1. hexagonal Pd2Ge [P63/mmc]: GGA-PBE formation energy -0.4 eV/atom
2. trigonal Y3GaAl2N6 [P3m1]: optB88-vdW (remark: doubtful: it includes the strain energy of another functional's geometry) formation energy -1.3 eV/atom